With r²SCAN+rVV10, we obtain for orthorhombic KSrCl$_{3}$ (Cmcm) a mass per unit volume of 2.61 g cm⁻³, a decomposition energy (negative if stable) of 36 meV/atom and a cohesive energy E$_{c}$ of 4.01 eV per atom.